Computed values

Compound  Symmetry  Functional  V/N [Å³ per atom]
V<sub>2</sub>Au  Fmmm, #69  TM  14.5